MgGeP₂ (001) (I4̄2d) on a CdS (100) (F4̄3m) substrate
functional: HSE06
remark: not checked against measurements
valence band lineup (MgGeP₂ measured from CdS): 0.48 eV
conduction band lineup (MgGeP₂ measured from CdS): 0.45 eV

crystalline Nb3Os on amorphous Al2O3
functional: r2SCAN with HSE06 band edges
remark: a learned potential made the glass; doubtful
p-SBH: 4.49 eV

Sr₃SiO (100) (Pnma) on a BN (110) (F4̄3m) substrate
functional: r2SCAN+rVV10 with HSE06 band edges
valence band lineup (Sr₃SiO measured from BN): 4.24 eV
conduction band lineup (Sr₃SiO measured from BN): -0.87 eV

K₂Te (110) (Fm3̄m) with a BaTiO₃ (112̄0) (R3m) overlayer
functional: r2SCAN+rVV10
separation work: 0.79 J m⁻²
shortest film–substrate distance: 2.70 Å
potential step due to the interface dipole: 0.17 eV